{"compound": "Hf5RuRh4", "space_group": "P4/mmm", "system": "(110) surface, 4.6 Å film", "method": "r2SCAN meta-GGA", "E_vac − EF [eV]": 3.93}
{"compound": "full-Heusler NbNi2Ga (110)", "system": "6.3 Å thick", "method": "MS1", "E_vac − EF [eV]": 4.34}